Computed values

| formula | space group | case | method | remark | result |
|---|---|---|---|---|---|
| gaseous FeCl(CO)4 | - | name: tetracarbonylchloroiron | binary-encounter-Bethe (BEB) theory on Hartree-Fock orbitals with an ωB97M-V threshold | not checked against measurements | electron-impact ionization rate coefficient (Maxwellian electrons, kT = 2 eV) 3.5e-16 m³/s; electron-impact ionization rate coefficient (Maxwellian electrons, kT = 3 eV) 2.5e-15 m³/s |
| reaction iPr-dad* → CH3CH(CH3)NCHCNCH(CH3)CH3* + H* on Co/Si-terminated CoSi2(110) | - | iPr-dad: 1,4-diisopropyl-1,4-diazabutadiene | harmonic transition-state theory on RPBE//rev-vdW-DF2 | - | log10 of the forward rate constant in s⁻¹ (200 °C) 9.1; log10 of the forward rate constant in s⁻¹ (300 °C) 9.9; log10 of the forward rate constant in s⁻¹ (400 °C) 10.5; log10 of the backward rate constant in s⁻¹ (300 °C, per site at unit coverages) 5.5; log10 of the reaction probability per collision from the gas (300 °C) -8.0 |
| a-HfO2/a-SiO2 between TiN(001) electrodes with 1.7 extra O atoms per nm² | - | O atom (bonded to 2 Hf at 2.05 to 2.14 Å and 1 Ti at 2.06 Å; 2.8 Å from the defect's centre; 2.1 Å into the amorphous HfO2 from the electrode's outer plane) at an N vacancy (in the electrode's outer plane against the amorphous HfO2) in a stack | PBEsol ΔSCF on r2SCAN geometries | atoms' shifts narrowly missed their lab check; one small model of the interface; the stack has a lower, rebuilt form; the oxide's binding energies are probably too high | core-level O 1s binding energy (from the Fermi level, calibrated to one measured line) 530.67 eV |
| monoclinic HfO2 | P21/c | N on O's site next to N on O's site, on the O site with 3 Hf neighbours at a mean 2.08 Å and the O site with 3 Hf neighbours at a mean 2.08 Å, net spin 2 μB at charge +2 and 1 μB at charge +1 | DD-r2SCAN | the spin is unsure; such values missed their lab check | vertical emission energy if radiative (electron capture at charge +2) 2.29 eV; vertical photoionization energy (electron release from charge +1) 4.91 eV |